Simulation summary

At the r2SCAN+rVV10 level, RuSnSi2As5 (Pca21) shows a V/N of 20 A^3/atom.
At the r2SCAN with spin-orbit coupling in second variation level, La5Mn3N8 (P4/mmm) shows a r2SCAN orbital moment on the atom with the largest magnetic moment of -0.003 Bohr magnetons.